Calculated properties

BaMg2V2O8 in I41/acd
functional: r2SCAN
formation energy: -2.96 eV per atom

rhombohedral tetrapotassium cadmium hexachloride in R-3c
functional: r2SCAN+rVV10
formation energy: -2.08 eV per atom

Sr8MgAg2 in C2/m
functional: r2SCAN
formation energy: -0.06 eV per atom

tetragonal Sn3Zn4MgBa2 in P-4m2
functional: r2SCAN
formation energy: -0.43 eV per atom

Co8IrS8 in Fm-3m
functional: r2SCAN
formation energy: -0.45 eV per atom

Ti5PtZn4 in P4/mmm
functional: r2SCAN
formation energy: -0.36 eV per atom

monoclinic BiAgO2 in C2/m
functional: r2SCAN
formation energy: -0.81 eV per atom

triclinic C24H34N4O6 in P-1
functional: r2SCAN+rVV10
formation energy: -0.30 eV per atom